DFT results

| compound | space group | system | method | remark | result |
|---|---|---|---|---|---|
| Ti3V2Si3 | P63/mcm | - | PBE | - | net moment 0.00 μB/atom |
| 4H-zinc(II) sulfide | - | +2.4% biaxial strain in the (0001) plane | SevenNet-0 (machine-learned potential) | - | energy relative to the unstrained cell 9.742 meV/atom; mean in-plane stress, positive in tension 3.112 GPa |
| K₃LiO₂ | #224 | - | r2SCAN+rVV10 | doubtful: it includes the strain energy of another functional's geometry | energy of formation -1.18 eV/atom |
| In₂WO₆ | #136 | +2% biaxial strain in the (001) plane | PET-MAD-S 1.6 (machine-learned potential) | - | volume 12.6 Å³/atom |
| La₂YScO₆ | #156 | - | PBE | - | hole mass (harmonic mean over directions) 2.872 m_e |
| Ca₄Mg₇Zn | #38 | +2% biaxial strain in the (001) plane | LDA | - | volume 25.6 Å³/atom |
| BaSnS3 | P63/mmc | - | vdW-DF-cx | - | computed band gap 0.32 eV |
| Sc3GaP4 | Cm | - | PBEsol | - | elastic Debye temperature 194.6 K |
| PtCu₅Sn₆ | #12 | - | MACE-MPA-0 (machine-learned potential) | - | volume 19.7 Å³/atom |
| Ta₃O₂ | #39 | - | PBE | - | density 13.17 g/cm³; mean distance to the nearest neighbour 2.192 Å; lattice constant a 6.898 Å; lattice constant b 15.64 Å; lattice constant c 5.373 Å; mean distance from the O site to its first shell of neighbours 2.186 Å |
| CaF2-type cobalt disilicide | - | -0.5% uniaxial strain along [111] | PET-OMAD-S (machine-learned potential) | - | energy relative to the unstrained cell 0.314 meV/atom; uniaxial stress, positive in tension -1.465 GPa |
| TaNbN₂ | #6 | - | PBE | - | density of states within about 0.4 eV of the Fermi level 0.090 states/eV per atom |